First-principles data

formula; space group; case; functional; remark; transition level above valence band (+1/0) [eV]; transition level above valence band (0/-1) [eV]
C; Fd-3m; Sc on C's site; G0W0@r2SCAN + r2SCAN relaxation energies; "less sure for a partly filled d or f shell; the host's gap may be too narrow; not converged with the cell's size; not checked against measurements"; 1.10; 2.45